CuGeO3 [C2/m] | DFT (r2SCAN) (remark: not the ground state) | net moment: 0.20 μB/atom
Ba2VO4 [I4/mmm], (001) surface, 6.6 Å film | MS0 | net moment: 0.14 μB/atom
Hf3Mn2Pd [P4/mmm], (110) surface, 9.0 Å film | r2SCAN+rVV10 (remark: doubtful: the cells may differ in a second way, such as a distortion that only some of them made, so their differences needn't come from the stated change) | net moment: 0.84 μB/atom
neptunium trichloride [P6$_3$/m, No. 176], (0001) surface plane, film 6.3 angstroms in thickness | DFT (PBEsol) | net moment: 1.00 μB/atom
zircon-type samarium chromate(V) | DFT (PBEsol) | net moment: 1.00 μB/atom
GdP, (001) film, about 8 Å thick | hybrid DFT (HSE06) | net moment: 3.49 μB/atom
Ba1 O8 Pb3 V2 [Amm2, No. 38] | DFT (r2SCAN) | net moment: 0.14 μB/atom
Ag2 Co1 Cu1 [R3m, No. 160] | DFT (PBEsol) | net moment: 0.41 μB/atom